Simulation summary

Task: estimate the TM result for a (112̄0)-oriented GaAl₃P₃As surface in #156 (film thickness 3.9 Å) (remark: doubtful: it includes the strain energy of another functional's geometry).
Answer: surface energy 0.8 J/m2

Task: estimate the DFT-r2SCAN result for a (010)-oriented CdGePAs surface in #9 (film thickness 12.4 Å).
Answer: surface energy 0.7 J/m2

Q: What does PET-OMat-S (machine-learned potential) give for a (001)-oriented Fe₄Pd₄Ni surface in #139 (film thickness 7.2 Å)?
A: The surface energy is 1.9 J/m2.

Q: What does r2SCAN+SOC give for a (100)-oriented HfAu₅ surface in #12 (film thickness 8.8 Å) (remark: doubtful: it includes the strain energy of another functional's geometry)?
A: The surface energy is 1.2 J/m2.

Q: What does PET-MAD-S 1.6 (machine-learned potential) give for a (001)-oriented CdSe surface in #136 (film thickness 10.8 Å)?
A: The surface energy is 0.4 J/m2.

Task: estimate the DFT-r2SCAN result for a (100)-oriented Co₂NiAgAl₄ surface in #65 (film thickness 6.0 Å).
Answer: surface energy 1.8 J/m2

Q: What does DFT-r2SCAN give for the (10-10) surface of Y3CuGa2Al3 in P-62m (17.9 Å film)?
A: The surface energy is 1.3 J/m2.

Task: estimate the DFT (LDA) result for a (110)-oriented WAl surface in #227 (film thickness 8.8 Å) (remark: doubtful: it includes the strain energy of another functional's geometry).
Answer: surface energy 2.6 J/m2